Computed values

Formula & Symmetry & System & Functional & Average nearest-neighbor distance around Sb (CN = 6) [Å] \\
\hline
TaSbNb2C2S2 & Pmn21 & superlattice, 2/2 stacking & GGA-PBEsol & 2.609 \\